Relaxed structures from a DFT study of these cases:
- an O vacancy with added N near the interface of amorphous HfO2 on amorphous SiO2
- an O vacancy near the interface of amorphous HfO2 on amorphous SiO2

They can include metastable forms and reference structures, such as a clean host or a free molecule. Learned potentials proposed many of the starting structures, and made any amorphous part.

A periodic cell (Hf40NO149Si35, charge +3), relaxed in r2SCAN:
225
Lattice="11 0 0 0 11 0 0 0 24.3671" pbc="T T T"
O 7.013 3.693 0.094
Hf 8.034 7.366 0.115
Si 7.986 2.388 0.172
Hf 3.293 10.755 0.231
O 0.808 8.669 0.529
O 1.17 3.286 0.569
Hf 4.353 7.618 0.886
O 7.025 1.271 0.957
O 9.301 2.832 1.077
Hf 10.608 4.654 1.124
O 1.587 0.255 1.304
O 6.263 8.045 1.273
Hf 10.803 10.302 1.266
O 9.034 8.706 1.421
O 8.731 5.83 1.473
Hf 7.26 10.08 1.476
O 9.059 0.151 1.928
O 3.969 0.9 1.873
O 3.397 9.281 1.9
Hf 2.211 2.109 2.031
O 0.652 5.899 2.316
O 4.206 3.418 2.501
O 3.448 6.723 2.471
Hf 5.652 1.985 2.626
O 5.789 10.792 2.933
O 0.193 1.524 3.003
Hf 9.254 1.895 3.035
O 7.373 3.04 2.97
O 0.206 9.12 3.001
Hf 7.905 4.972 3.145
Hf 1.653 7.645 3.214
O 9.818 4.132 3.27
O 1.606 3.525 3.414
Hf 9.334 8.313 3.413
O 7.579 9.238 3.361
Hf 3.695 10.476 3.514
Hf 4.021 5.117 3.621
O 5.99 5.576 3.577
O 2.565 1.047 3.906
O 8.22 0.605 4.303
Hf 0.409 4.992 4.323
O 8.332 6.704 4.311
O 10.919 7.095 4.455
O 2.792 8.763 4.503
O 5.436 1.71 4.604
O 2.224 5.993 4.606
Hf 6.607 10.315 4.804
Hf 1.142 2.003 4.956
O 9.996 2.255 5.262
O 4 3.94 5.349
O 4.611 10.335 5.335
O 7.566 4.455 5.443
O 9.317 9.12 5.376
O 6.161 8.367 5.504
O 4.527 6.395 5.559
Hf 6.576 6.361 5.559
O 0.427 0.117 5.711
O 1.321 3.882 5.835
Hf 9.368 0.209 5.922
O 10.101 5.206 6.027
Hf 9.842 7.256 6.226
Hf 4.132 8.439 6.151
Hf 4.52 2.275 6.278
O 2.516 1.677 6.549
Hf 8.973 3.583 6.504
Hf 2.803 5.191 6.564
N 7.2 0.227 6.723
O 8.024 1.53 6.861
O 8.015 6.814 7.034
O 0.453 8.055 7.134
Hf 0.87 10.085 7.339
O 2.804 9.698 7.448
O 3.17 7.028 7.48
O 5.917 2.873 7.697
O 9.838 10.501 7.773
O 10.938 2.986 7.939
O 3.436 3.714 7.941
O 4.536 0.826 8.048
O 1.244 5.467 7.983
O 5.08 8.759 8.007
O 5.794 5.754 8.159
Hf 1.764 2.347 8.35
O 8.751 4.189 8.433
Hf 6.738 1.086 8.578
O 1.032 0.509 8.802
Hf 1.622 7.35 8.766
Hf 7.777 6.032 8.919
Hf 3.978 10.072 9.142
O 3.641 1.226 9.175
Hf 10.789 4.609 9.188
O 9.794 6.483 9.175
Hf 5.078 4.031 9.303
Hf 4.916 7.266 9.371
O 0.409 8.98 9.545
O 8.463 1.296 9.633
O 3.109 8.341 9.746
O 6.083 10.46 9.671
O 6.939 7.576 9.835
Hf 10.122 10.812 9.771
O 3.803 5.717 9.968
O 5.962 2.24 10.22
O 1.387 3.475 10.176
O 6.883 4.656 10.235
O 1.026 6.222 10.47
O 9.055 9.288 10.63
Hf 8.019 3.03 10.709
O 9.884 3.762 10.898
Hf 10.396 7.662 10.884
O 3.932 3.571 11.031
Hf 7.072 9.323 11.071
O 10.722 0.905 11.216
O 5.083 8.394 11.235
O 3.803 10.604 11.279
Hf 4.295 1.659 11.51
Hf 2.558 5.047 11.5
Hf 0.32 2.608 11.891
O 8.944 6.664 11.857
O 7.338 10.951 12.13
Si 4.15 9.306 12.233
O 2.38 1.845 12.297
O 7.862 2.485 12.537
O 0.339 7.92 12.543
O 1.052 4.351 12.942
O 5.454 1.59 13.014
O 3.485 5.899 12.992
O 7.248 8.216 12.982
O 2.921 8.665 13.032
Si 7.042 1.199 13.112
Si 8.385 7.044 13.314
O 5.232 9.752 13.38
Si 1.872 1.414 13.838
O 0.354 1.926 13.759
O 1.998 10.843 13.969
O 7.703 5.838 14.121
Si 0.056 7.625 14.11
O 9.664 4.178 14.222
Si 6.151 8.672 14.179
O 9.45 7.791 14.278
Si 0.253 4.577 14.418
Si 4.316 6.03 14.381
O 5.342 7.312 14.384
Si 2.306 9.342 14.401
O 7.474 0.875 14.611
O 5.07 4.606 14.583
O 0.461 6.16 14.598
O 2.843 2.167 14.853
O 0.95 8.67 14.935
Si 8.411 4.753 15.121
O 7.042 9.368 15.321
O 3.411 9.295 15.565
O 7.232 3.796 15.712
O 3.462 6.287 15.742
O 0.723 3.891 15.79
Si 7.691 10.822 15.802
Si 5.616 3.906 15.958
O 4.97 2.445 16.255
O 9.244 10.876 16.261
Si 3.416 2.004 16.367
O 9.139 5.462 16.371
O 0.322 1.447 16.828
O 3.091 0.516 16.87
O 6.867 0.273 17.099
Si 0.91 2.959 17.104
Si 3.369 9.95 17.052
O 5.079 4.827 17.196
Si 4.199 6.204 17.203
O 2.516 2.941 17.333
O 5.305 7.363 17.441
Si 10.04 0.655 17.456
O 4.78 9.857 17.74
Si 8.933 5.723 17.951
O 2.364 9.089 17.971
O 9.177 1.803 18.242
O 7.605 6.544 18.178
Si 6.181 10.375 18.236
O 3.089 6.485 18.347
O 0.176 3.487 18.453
O 10.192 6.563 18.49
Si 6.44 7.521 18.59
O 7.024 9.033 18.574
O 10.407 10.571 18.603
O 8.72 4.337 18.741
Si 2.592 7.884 19.043
Si 9.705 3.112 19.053
O 5.974 0.263 19.546
O 1.206 7.608 19.758
Si 10.663 7.235 19.871
O 5.901 7.111 20.069
Si 9.901 10.201 20.099
O 3.641 8.385 20.194
O 9.854 8.594 20.239
O 8.44 10.795 20.449
Si 7.034 0.536 20.71
O 9.686 2.895 20.678
O 7.207 2.127 20.815
O 10.457 6.164 21.086
Si 4.723 7.566 21.08
O 10.945 10.88 21.148
Si 8.37 2.884 21.628
O 3.934 6.304 21.723
O 7.823 4.35 22.039
O 6.363 0.009 22.081
O 5.412 8.511 22.243
Si 0.44 0.334 22.596
O 0.992 1.875 22.595
Si 10.671 6.588 22.629
O 1.047 7.507 22.581
O 5.191 4.231 22.677
O 2.585 4.134 22.799
Si 3.874 5.16 22.877
O 8.553 2.067 23.049
Si 6.129 9.743 23.011
O 1.746 10.292 22.969
Si 6.676 4.635 23.154
O 9.44 7.46 23.16
Si 1.95 2.825 23.508
Si 1.611 8.666 23.51
O 6.75 6.167 23.598
O 10.796 5.356 23.695
O 10.44 0.009 23.801
O 7.499 9.345 23.808
O 3.2 8.624 23.852
O 3.052 1.819 24.169
O 3.937 5.934 24.299
O 5.255 10.253 24.316

A periodic cell (Hf40NO149Si35, charge +4, net moment 1 μB), relaxed in r2SCAN:
225
Lattice="11 0 0 0 11 0 0 0 24.3671" pbc="T T T"
Hf 8.033 7.497 0.084
Si 8.041 2.458 0.198
O 7.19 3.85 0.156
Hf 3.347 10.735 0.236
O 1.358 3.284 0.461
Hf 4.395 7.585 0.85
O 1.015 8.715 0.831
O 6.998 1.393 0.941
O 9.38 2.826 1.119
Hf 10.845 4.443 1.159
O 6.259 8.147 1.175
O 9.086 8.905 1.273
O 1.689 0.391 1.36
Hf 7.25 10.17 1.374
Hf 10.826 10.51 1.512
O 4.109 0.927 1.846
O 8.945 0.26 1.915
Hf 2.483 2.221 1.933
O 8.634 6.356 1.851
O 3.55 9.343 1.875
O 0.709 5.893 2.253
O 3.46 6.763 2.445
O 4.189 3.462 2.525
Hf 5.692 2.008 2.69
O 7.353 3.11 3.012
O 5.863 10.806 2.957
Hf 9.153 1.904 3.099
Hf 1.572 7.71 3.076
Hf 9.245 8.075 3.127
O 0.053 9.123 3.057
O 10.96 1.088 3.186
O 1.29 3.381 3.167
O 9.78 4.17 3.24
O 7.554 9.098 3.202
Hf 7.898 5.058 3.262
Hf 3.75 10.508 3.493
Hf 4.05 5.226 3.646
O 5.994 5.615 3.684
O 2.61 1.135 3.834
O 8.114 0.584 4.33
Hf 0.407 4.993 4.257
O 10.864 7.064 4.33
O 2.76 8.789 4.417
O 2.201 5.971 4.547
O 8.292 6.689 4.503
O 5.349 1.746 4.633
Hf 6.705 10.065 4.721
Hf 1.094 1.906 4.857
O 9.918 2.222 5.287
O 3.945 3.95 5.319
O 9.137 9.127 5.279
O 4.701 10.242 5.269
O 7.595 4.412 5.519
O 6.145 8.23 5.541
O 4.451 6.364 5.562
O 0.439 0.055 5.715
O 1.294 3.822 5.686
Hf 9.418 0.105 5.806
Hf 6.525 6.249 5.767
O 10.149 5.245 6.001
Hf 9.754 7.313 6.09
Hf 4.081 8.416 6.103
Hf 4.431 2.3 6.28
O 2.446 1.657 6.522
Hf 9.123 3.663 6.533
Hf 2.739 5.178 6.519
N 7.062 0.164 6.707
O 7.917 1.223 6.9
O 8.061 6.815 7.109
O 0.39 8.03 7.069
O 3.099 7.012 7.435
O 2.77 9.692 7.415
Hf 0.833 10.036 7.379
O 5.886 2.837 7.689
O 9.752 10.482 7.705
O 10.911 3.016 7.903
O 3.402 3.692 7.903
O 4.467 0.806 8.044
O 1.212 5.42 7.967
O 5.032 8.733 7.976
O 5.823 5.762 8.054
Hf 1.718 2.322 8.329
O 8.756 4.184 8.47
Hf 6.634 1.089 8.633
Hf 1.566 7.313 8.72
O 0.932 0.514 8.788
Hf 7.805 6.039 8.963
Hf 3.938 10.036 9.133
O 3.566 1.191 9.171
Hf 10.791 4.603 9.247
Hf 5.042 4.012 9.291
O 9.801 6.455 9.263
Hf 4.897 7.247 9.342
O 0.377 8.981 9.475
O 8.417 1.312 9.596
O 3.069 8.296 9.706
O 6.033 10.432 9.663
Hf 10.033 10.834 9.735
O 6.905 7.566 9.833
O 3.819 5.676 9.93
O 5.914 2.223 10.217
O 1.361 3.432 10.171
O 6.832 4.647 10.208
O 1.04 6.206 10.466
O 9.025 9.276 10.603
Hf 8.007 3.045 10.692
O 9.871 3.737 10.926
Hf 10.404 7.689 10.901
O 3.904 3.541 11.016
Hf 7.041 9.3 11.089
O 10.655 0.881 11.199
O 5.042 8.368 11.205
O 3.769 10.574 11.274
Hf 4.253 1.629 11.533
Hf 2.546 5.025 11.503
Hf 0.303 2.558 11.913
O 8.976 6.664 11.878
O 7.34 10.971 12.058
Si 4.14 9.282 12.23
O 2.354 1.813 12.311
O 7.825 2.5 12.511
O 0.364 7.955 12.546
O 1.045 4.316 12.928
O 5.445 1.554 13.011
O 3.477 5.879 12.977
O 7.267 8.205 12.969
Si 7.044 1.189 13.082
O 2.949 8.64 13.078
Si 8.416 7.05 13.336
O 5.27 9.737 13.326
O 0.336 1.867 13.768
Si 1.864 1.388 13.867
O 2.037 10.822 13.998
Si 0.085 7.636 14.114
O 9.658 4.178 14.219
O 7.727 5.865 14.163
Si 6.16 8.654 14.164
O 5.337 7.304 14.34
O 9.48 7.817 14.282
Si 0.248 4.571 14.408
Si 4.312 6.024 14.369
O 7.555 0.829 14.545
Si 2.348 9.326 14.451
O 5.072 4.607 14.576
O 0.472 6.153 14.562
O 2.83 2.175 14.857
O 0.989 8.649 14.966
Si 8.425 4.756 15.149
O 7.057 9.341 15.299
O 3.456 9.295 15.616
O 7.232 3.806 15.721
O 3.465 6.304 15.727
O 0.72 3.871 15.768
Si 7.678 10.809 15.78
Si 5.615 3.926 15.965
O 4.951 2.477 16.266
Si 3.405 2.019 16.377
O 9.18 5.431 16.402
O 9.19 10.854 16.359
O 3.093 0.524 16.865
O 0.284 1.442 16.852
O 6.718 0.294 16.961
Si 0.883 2.957 17.101
Si 3.355 9.963 17.104
O 5.092 4.869 17.191
Si 4.214 6.248 17.187
O 2.488 2.939 17.341
O 5.327 7.41 17.389
Si 10.019 0.65 17.522
O 4.712 9.881 17.903
Si 8.943 5.728 17.977
O 2.316 9.101 17.986
O 7.645 6.615 18.13
Si 6.16 10.438 18.198
O 9.151 1.804 18.293
O 3.111 6.527 18.336
O 0.139 3.518 18.427
Si 6.472 7.592 18.529
O 7.045 9.112 18.495
O 10.212 6.52 18.566
O 10.429 10.595 18.684
O 8.681 4.349 18.774
Si 9.69 3.134 19.068
Si 2.586 7.901 19.059
O 6.07 0.407 19.456
O 1.226 7.601 19.817
Si 10.686 7.211 19.935
O 5.942 7.197 20.015
O 3.637 8.396 20.207
Si 9.907 10.177 20.165
O 9.854 8.566 20.276
O 8.452 10.795 20.495
Si 7.072 0.604 20.676
O 9.744 2.933 20.696
O 7.273 2.186 20.837
Si 4.76 7.592 21.045
O 10.543 6.144 21.169
O 10.921 10.801 21.278
Si 8.434 2.936 21.651
O 4.047 6.284 21.686
O 6.308 0.064 21.99
O 7.912 4.414 22.055
O 5.422 8.542 22.219
O 1.09 1.799 22.582
Si 0.454 0.287 22.699
O 2.7 4.087 22.675
O 5.305 4.223 22.715
Si 10.691 6.527 22.724
Si 3.968 5.141 22.832
O 1.069 7.428 22.838
Si 6.129 9.806 22.933
O 8.599 2.122 23.079
O 1.732 10.226 23.093
Si 6.773 4.702 23.174
O 9.476 7.445 23.183
Si 2.102 2.77 23.389
O 6.779 6.238 23.603
Si 1.637 8.63 23.704
O 7.517 9.425 23.71
O 10.716 5.275 23.792
O 3.259 8.608 23.871
O 10.508 0.065 23.966
O 3.206 1.813 24.111
O 3.953 5.893 24.269
O 5.304 10.354 24.254

A periodic cell (Hf40NO149Si35, charge +4, net moment 1 μB), relaxed in r2SCAN:
225
Lattice="11 0 0 0 11 0 0 0 24.3671" pbc="T T T"
Si 8.383 2.45 0.085
O 7.526 3.914 0.255
O 7.349 1.266 0.409
Hf 3.426 10.676 0.38
O 1.437 3.298 0.496
O 0.867 8.731 0.752
Hf 4.424 7.549 1.014
O 9.627 2.72 1.131
Hf 10.901 4.456 1.212
O 6.294 8.236 1.212
Hf 7.392 10.38 1.165
O 8.959 8.899 1.339
O 8.667 6.281 1.421
Hf 10.847 10.411 1.446
O 1.724 0.246 1.624
O 9.055 0.247 2.003
Hf 2.452 2.209 2.042
O 3.653 9.296 1.991
O 4.132 0.78 2.084
O 0.293 6.112 2.357
Hf 7.659 4.885 2.489
O 3.288 6.701 2.525
O 4.086 3.326 2.63
O 7.344 2.85 2.82
O 6.411 10.89 2.879
Hf 5.608 1.868 3.013
O 1.03 3.435 3.006
O 9.539 4.276 3.048
Hf 9.333 7.603 2.953
Hf 9.265 2.022 3.191
O 10.966 9.049 3.204
O 5.876 5.34 3.278
Hf 1.525 7.435 3.392
O 10.941 0.823 3.462
Hf 3.259 10.402 3.599
Hf 3.962 5.119 3.714
O 8.046 6.376 3.929
O 2.57 1.297 3.986
O 8.371 9.065 4.048
O 8.439 0.634 4.482
Hf 0.067 4.808 4.457
O 2.017 5.86 4.598
O 10.644 6.941 4.6
O 2.488 8.775 4.574
Hf 9.974 10.311 4.612
Hf 6.787 10.219 4.797
O 5.545 1.594 4.9
O 4.672 10.133 4.902
O 10.058 2.761 5.023
Hf 1.046 1.879 5.133
O 4.563 6.417 5.295
O 3.956 3.898 5.367
Hf 6.667 6.23 5.407
O 6.233 8.331 5.447
O 1.31 3.804 5.72
O 7.382 4.346 5.774
O 0.384 0.127 5.876
Hf 4.195 8.391 6.106
O 10.006 5.081 6.213
O 9.974 9.122 6.309
Hf 4.432 2.23 6.522
Hf 8.859 3.408 6.65
Hf 2.72 5.07 6.611
Hf 9.981 7.098 6.633
O 2.416 1.636 6.71
N 7.914 0.026 6.801
O 7.938 1.429 6.946
O 7.954 6.807 6.919
O 0.859 7.664 7.109
O 2.736 9.759 7.25
O 3.311 6.896 7.425
Hf 0.756 9.738 7.353
O 4.982 0.499 7.517
O 5.853 2.925 7.806
O 5.066 8.777 7.87
O 10.827 2.943 7.952
O 3.383 3.633 7.97
O 1.285 5.278 8.043
O 8.09 10.489 7.983
O 5.713 5.769 8.178
Hf 1.632 2.109 8.543
O 0.405 0.369 8.589
O 8.641 4.181 8.561
Hf 6.562 1.125 8.666
Hf 7.67 6.055 8.827
O 9.782 6.529 8.856
Hf 1.817 7.156 8.859
Hf 3.929 10.296 8.941
Hf 10.718 4.547 9.193
Hf 4.972 4.097 9.346
Hf 4.883 7.366 9.307
O 0.443 8.792 9.292
O 3.17 1.161 9.484
O 3.153 8.497 9.601
O 8.375 1.544 9.671
O 6.934 7.668 9.704
Hf 9.753 0.069 9.775
O 5.899 10.502 9.756
O 3.582 5.854 9.908
O 5.853 2.286 10.218
O 1.257 3.386 10.217
O 6.73 4.804 10.286
O 0.891 6.146 10.47
O 9.011 9.302 10.475
Hf 10.397 7.727 10.735
Hf 7.902 3.224 10.75
O 3.849 3.619 11.043
O 9.82 3.784 10.956
Hf 6.993 9.305 11.053
O 10.649 0.845 11.219
O 5.064 8.267 11.248
O 3.758 10.524 11.303
Hf 4.093 1.593 11.447
Hf 2.48 5.025 11.518
O 8.993 6.622 11.69
O 7.502 10.99 11.94
Hf 0.202 2.571 11.971
Si 4.176 9.258 12.218
O 2.274 1.844 12.34
O 0.355 8.055 12.387
O 7.76 2.539 12.532
O 5.418 1.42 12.854
O 1.028 4.29 12.922
O 7.304 8.15 12.858
Si 7.022 1.152 12.975
O 3.433 5.904 12.969
Si 8.456 6.996 13.164
O 3.033 8.643 13.163
O 5.387 9.708 13.256
O 0.294 1.838 13.816
Si 1.841 1.407 13.895
O 7.744 5.824 13.996
Si 0.116 7.694 13.958
O 2.111 10.857 14.048
O 9.503 7.775 14.117
Si 6.243 8.598 14.088
O 9.68 4.196 14.204
Si 4.3 6.047 14.333
O 5.383 7.28 14.319
O 7.55 0.763 14.436
Si 0.258 4.634 14.375
O 0.521 6.213 14.42
Si 2.395 9.355 14.497
O 5.036 4.619 14.554
O 2.798 2.227 14.879
O 0.982 8.687 14.876
Si 8.415 4.794 15.077
O 7.171 9.249 15.218
O 7.227 3.863 15.688
O 0.751 3.958 15.731
O 3.463 6.366 15.693
O 3.449 9.32 15.721
Si 7.659 10.767 15.681
Si 5.609 3.983 15.946
O 4.926 2.554 16.306
O 9.142 5.557 16.306
Si 3.384 2.069 16.39
O 9.124 10.882 16.373
O 6.552 0.205 16.749
O 0.24 1.507 16.821
O 3.073 0.573 16.885
Si 0.862 3.021 17.046
O 5.14 4.987 17.151
Si 4.201 6.324 17.152
Si 3.355 10.025 17.197
O 2.451 2.981 17.355
O 5.232 7.557 17.423
Si 9.977 0.71 17.489
Si 8.869 5.829 17.88
O 7.59 6.749 18.008
O 2.329 9.13 18.07
O 4.644 10.069 18.136
O 9.087 1.875 18.218
Si 6.155 10.557 18.154
O 0.059 3.643 18.304
O 3.08 6.52 18.303
Si 6.431 7.697 18.512
O 7 9.219 18.526
O 8.56 4.425 18.621
O 10.121 6.562 18.572
O 10.413 10.697 18.689
Si 9.612 3.246 18.913
Si 2.57 7.87 19.075
O 6.375 0.697 19.247
O 1.191 7.566 19.791
Si 10.646 7.231 19.932
O 5.975 7.233 20.008
Si 9.958 10.234 20.176
O 3.597 8.258 20.287
O 9.867 8.622 20.27
O 9.734 3.091 20.531
Si 7.139 0.667 20.64
O 8.542 10.881 20.604
O 7.308 2.2 21.08
Si 4.787 7.508 21.07
O 10.528 6.175 21.183
O 0.032 10.794 21.284
Si 8.548 3.066 21.603
O 4.231 6.138 21.743
O 6.157 10.943 21.701
O 7.942 4.505 22.054
O 5.385 8.47 22.271
O 1.236 1.784 22.601
Si 0.572 0.291 22.695
Si 10.777 6.53 22.736
O 2.865 4.005 22.76
O 1.17 7.425 22.804
Si 6.069 9.825 22.814
O 9.062 2.395 22.998
O 5.428 4.111 22.977
Si 4.103 5.073 22.954
O 1.829 10.226 23.146
O 9.587 7.493 23.203
Si 6.893 4.703 23.258
Si 2.198 2.737 23.483
O 7.509 9.506 23.534
O 6.771 6.233 23.667
Si 1.668 8.622 23.721
O 10.846 5.289 23.804
O 10.597 0.119 23.97
O 3.268 8.565 24.044
O 5.3 10.447 24.135
O 3.205 1.738 24.316
Hf 8.012 7.624 24.283
O 4.027 5.877 24.365

A periodic cell (Hf40NO149Si35, charge +4, net moment 1 μB), relaxed in r2SCAN:
225
Lattice="11 0 0 0 11 0 0 0 24.3671" pbc="T T T"
Hf 7.998 7.445 0.02
Si 8.146 2.323 0.179
O 7.247 3.692 0.197
Hf 3.36 10.649 0.266
O 1.392 3.216 0.519
O 0.936 8.645 0.677
O 7.192 1.203 0.938
Hf 4.406 7.532 0.919
O 9.495 2.661 1.094
Hf 10.873 4.429 1.112
O 6.28 8.133 1.248
O 9.119 8.762 1.236
Hf 10.852 10.313 1.223
O 1.627 0.309 1.334
Hf 7.354 10.09 1.444
O 8.531 6.23 1.785
O 4.131 0.794 1.909
O 3.568 9.275 1.901
Hf 2.482 2.105 2.015
O 9.146 0.076 2.115
O 0.678 5.865 2.225
O 4.186 3.325 2.537
O 3.441 6.689 2.501
Hf 5.716 1.88 2.753
O 7.404 2.946 3.044
O 9.767 4.192 3.039
Hf 9.263 7.716 3.03
O 6.052 10.743 3.02
Hf 9.267 2.021 3.133
O 0.014 9.059 3.083
O 1.337 3.294 3.249
Hf 7.805 4.937 3.281
Hf 1.655 7.502 3.251
O 7.805 9.072 3.292
O 0.027 0.984 3.356
O 5.931 5.477 3.632
Hf 3.833 10.425 3.554
Hf 4.003 5.062 3.687
O 2.614 1.008 3.901
O 10.833 6.931 4.336
Hf 10.07 10.428 4.329
Hf 0.302 4.807 4.36
O 8.393 0.536 4.458
O 2.129 5.9 4.55
O 8.277 6.547 4.452
O 2.771 8.768 4.454
O 5.332 1.675 4.649
Hf 6.948 9.973 4.867
Hf 1.157 1.899 5.011
O 10.131 2.667 5.021
O 4.898 10.104 5.207
O 3.94 3.9 5.345
O 9.183 8.932 5.351
O 7.599 4.316 5.493
O 4.448 6.331 5.538
O 6.268 8.121 5.539
O 0.317 0.054 5.746
O 1.373 3.821 5.776
Hf 6.514 6.127 5.834
O 10.109 5.138 6.066
Hf 4.163 8.362 6.111
Hf 9.776 7.15 6.168
Hf 4.445 2.197 6.383
O 2.439 1.611 6.643
Hf 9.065 3.435 6.617
Hf 2.75 5.154 6.589
O 8.098 1.431 7.035
N 8.142 0.018 7.051
O 8.035 6.752 7.1
O 0.369 8.013 7.056
O 3.078 7.058 7.391
O 2.637 9.791 7.363
Hf 0.727 10.015 7.412
O 4.954 0.527 7.518
O 5.853 2.953 7.676
O 9.171 10.545 7.705
O 10.88 3.053 7.912
O 3.365 3.692 7.948
O 5.007 8.791 7.897
O 1.212 5.477 7.992
O 5.791 5.813 8.027
Hf 1.744 2.275 8.495
O 8.683 4.208 8.495
Hf 6.558 1.175 8.565
O 0.572 0.565 8.678
Hf 1.608 7.379 8.745
Hf 7.763 6.084 8.997
Hf 3.944 10.327 8.979
Hf 10.742 4.624 9.206
O 9.767 6.5 9.217
Hf 4.994 4.104 9.302
Hf 4.855 7.398 9.351
O 0.299 9.03 9.373
O 3.214 1.243 9.46
O 3.098 8.488 9.627
O 8.367 1.376 9.685
O 5.988 10.509 9.678
Hf 9.898 0.006 9.83
O 6.89 7.682 9.765
O 3.755 5.801 9.888
O 5.863 2.297 10.137
O 1.277 3.509 10.213
O 6.756 4.752 10.247
O 1.029 6.323 10.471
O 8.985 9.341 10.606
Hf 7.914 3.122 10.711
O 9.795 3.797 10.93
Hf 10.356 7.758 10.855
O 3.858 3.647 11.012
Hf 6.984 9.367 11.095
O 3.78 10.569 11.249
O 10.65 0.914 11.287
O 5.04 8.327 11.26
Hf 4.05 1.66 11.435
Hf 2.515 5.114 11.495
O 8.938 6.705 11.822
Hf 0.207 2.662 11.97
O 7.373 0.006 12.08
Si 4.12 9.303 12.21
O 2.247 1.88 12.335
O 7.721 2.561 12.523
O 0.295 8.034 12.517
O 5.343 1.531 12.868
O 1.04 4.378 12.937
Si 6.93 1.227 13.048
O 3.46 5.944 12.978
O 7.243 8.23 12.96
O 2.915 8.694 13.073
Si 8.383 7.069 13.292
O 5.255 9.759 13.313
O 0.271 1.954 13.823
Si 1.791 1.439 13.889
O 1.955 10.871 13.996
O 7.708 5.858 14.097
Si 0.042 7.692 14.083
O 9.668 4.207 14.189
Si 6.147 8.689 14.154
O 9.435 7.822 14.263
Si 0.248 4.635 14.415
Si 4.303 6.061 14.365
O 5.335 7.336 14.373
Si 2.298 9.378 14.433
O 0.457 6.218 14.541
O 7.38 0.912 14.55
O 5.053 4.635 14.558
O 2.788 2.189 14.877
O 0.937 8.701 14.948
Si 8.408 4.767 15.097
O 7.036 9.396 15.288
O 3.4 9.341 15.606
O 7.223 3.818 15.682
O 3.457 6.32 15.732
Si 7.64 10.877 15.746
O 0.725 3.958 15.784
Si 5.606 3.935 15.931
O 4.944 2.483 16.236
O 9.185 10.961 16.24
Si 3.397 2.035 16.379
O 9.159 5.446 16.354
O 0.293 1.5 16.816
O 3.085 0.551 16.91
O 6.773 0.314 17.018
Si 0.899 3.01 17.09
Si 3.35 9.982 17.101
O 5.097 4.867 17.172
Si 4.212 6.24 17.183
O 2.5 2.979 17.342
Si 10.012 0.699 17.439
O 5.315 7.407 17.413
O 4.736 9.885 17.846
Si 8.948 5.741 17.928
O 2.352 9.104 18.021
O 7.652 6.624 18.107
Si 6.171 10.429 18.206
O 9.165 1.833 18.264
O 3.112 6.503 18.341
O 0.157 3.548 18.428
O 10.227 6.541 18.493
Si 6.472 7.576 18.536
O 7.038 9.098 18.532
O 10.398 10.59 18.566
O 8.696 4.375 18.75
Si 9.702 3.158 19.042
Si 2.608 7.88 19.066
O 6.057 0.367 19.49
O 1.235 7.586 19.809
Si 10.69 7.211 19.875
O 5.964 7.144 20.024
Si 9.935 10.186 20.065
O 3.652 8.329 20.245
O 9.875 8.578 20.219
O 8.503 10.816 20.464
Si 7.1 0.582 20.671
O 9.752 2.948 20.671
O 7.282 2.167 20.839
O 10.505 6.127 21.093
Si 4.793 7.528 21.064
O 0.017 10.812 21.128
Si 8.457 2.91 21.637
O 4.114 6.213 21.738
O 6.381 0.028 22.005
O 7.912 4.363 22.106
O 5.465 8.491 22.23
Si 0.518 0.241 22.574
O 1.149 1.751 22.596
O 2.727 4.029 22.739
Si 10.694 6.467 22.652
O 1.086 7.359 22.736
O 5.307 4.114 22.811
Si 3.997 5.08 22.892
Si 6.144 9.777 22.939
O 8.679 2.065 23.04
O 1.768 10.162 23.02
Si 6.783 4.579 23.248
O 9.472 7.359 23.158
Si 2.144 2.707 23.451
Si 1.665 8.553 23.6
O 10.751 5.212 23.716
O 6.745 6.112 23.696
O 7.519 9.381 23.737
O 10.479 10.976 23.781
O 3.264 8.526 23.898
O 3.229 1.733 24.18
O 5.281 10.318 24.224
O 3.962 5.848 24.322
